First-principles data

| crystal | symmetry | case | functional | remark | result |
|---|---|---|---|---|---|
| C1 Re2 Si1 Y1 | Cmcm, no. 63 | biaxial ε_∥ = +1%, (001) plane | PBE | - | longest Re–neighbour distance in the first coordination sphere 1.950 Å; (001) out-of-plane strain -0.976 % |
| Al2Ga2P3As | Pm | at 1 GPa | PBEsol | doubtful | conduction-band effective mass 0.30 m0 |
| Ge1 Pd1 Pt1 Si1 | Pm, no. 6 | ε_[001] = -2.4%, uniaxial | LDA | - | theoretical E_gap 0.00 eV |
| HfZr3O8 | Pm | +1.2% biaxial strain in the (001) plane | PBEsol | - | longest Zr–neighbour distance in the first coordination sphere 2.253 Å; (001) out-of-plane strain -1.112 % |